HSE06 predicts that GaCs₃F₆ (space group R3̄, #148) has a calculated band gap of 8.1 eV.

r²SCAN+D3(BJ) gives RuCs₄O₄(100) surface (space group I4/m, #87) (d_slab = 12.8 Å) (remark: not the ground state; doubtful: it includes the strain energy of another functional's geometry) a surface energy of 0.5 J/m2.

HISS gives LaCa₄Se₅ (space group I4/mmm, #139) a calculated band gap of 0.0 eV.

PET-OMat-S (machine-learned potential) predicts that CuPtSc(100) surface (space group I4mm, #107) (d_slab = 6.7 Å) has a surface energy of 1.6 J/m2.

vdW-DF-cx predicts that a neutral S monovacancy (site 4 of 4) in Pt₂SnS₄Se₂ (space group P3m1, #156) (36 atoms per supercell, pure elements as reference) (remark: doubtful: it relaxed to a cell whose proportions differ from the given one's by over 8%) has a formation energy of 2.7 eV.

HSE06 gives the (101) surface of SrRhGa (space group P4/nmm) (3.7 Å film) (remark: doubtful: it includes the strain energy of another functional's geometry) a surface energy of 0.9 J/m2.

LDA predicts that a neutral As monovacancy (site 1 of 4) in Al₃As₂Sb (space group Pm, #6) (48 atoms per supercell, pure elements as reference) (remark: doubtful: it includes the strain energy of another functional's geometry) has a formation energy of 3.9 eV.

HSE06 predicts that Pb₄GeTe₅(110) surface (space group I4, #79) (d_slab = 14.2 Å) has an ionization energy of 4.8 eV.